First-principles data

Q: What does ωB97M(2) with measured sublimation enthalpies give for the reaction Mo(acac)3(g) + 3/2 Si2H6(g) → Mo(s) + 3 SiH3OC(CH3)(CHC(CH3)(O))(g) (acac: acetylacetonate) (remark: the same calculation in ωB97M-V missed its lab check)?
A: The ΔH_rxn(298 K) is -0.65 eV.